Within rev-vdW-DF2, the band of the Si-H stretch of SiH2 bonded to N and O (the lower in wavenumber of 2 such; one mode per cell) at the reacting site before the step O-H* + O-SiH2(NHtBu)* → (O)2SiH2* + tBuNH2 (earlier: SiH2(NHtBu)2 binds at O-H and loses NHtBu as tBuNH2) on amorphous InGaZnO4 with 6.9 OH per nm² (1.2 nm² cell) (remark: such values missed their lab check in r2SCAN+rVV10; one small patch, and a learned potential made the glass) is found to have a harmonic wavenumber of 2105 cm-1. Within r2SCAN+rVV10, a loss peak (mostly the O-H stretch of hydrogen-bonded OH bonded to Si; the lower in wavenumber of 2 such) in the infrared difference spectrum (after less before, reacting groups only, field normal to the surface, 20 cm-1 line width) of the step B-O-H* + HfCl4 → B-O-HfCl3* + HCl (earlier: BCl3 binds at O-H and loses Cl as HCl, then H2O replaces the grafted group's Cl with OH, releasing HCl (twice)) on α-cristobalite SiO2(101) slab bearing 4.9 single silanols (≡Si-OH) per square nanometer of surface (cell covering 1.6 square nanometres) (remark: such values missed their lab check in r2SCAN+rVV10; the product may have lower forms) is found to have a harmonic wavenumber of 3561 cm-1. Within rev-vdW-DF2, the band of the wag of CH2 bonded to C and Ru (the lower in wavenumber of 2 such; one mode per cell) at the reacting site after the step Ru(dmbd)(CO)3 → Ru(dmbd)(CO)2* + CO* (dmbd = 2,3-dimethylbutadiene) on clean Mo(110) surface (cell covering 1.1 square nanometres) (remark: such values missed their lab check in r2SCAN+rVV10; the product may have lower forms) is found to have a harmonic wavenumber of 871 cm-1. The band of the bend of OH bonded to two Al and Ru (the higher in wavenumber of 2 such; one mode per cell) at the reacting site after the step Ru(dmbd)(CO)3 → Ru(dmbd)(CO)2* + CO (dmbd = 2,3-dimethylbutadiene) on hydroxylated α-Al2O3(0001) surface with 15.3 bridging OH groups per nm² (cell covering 1.4 square nanometres) was studied in rev-vdW-DF2 (remark: such values missed their lab check in r2SCAN+rVV10; the product may have lower forms), where its harmonic wavenumber equals 1129 cm-1.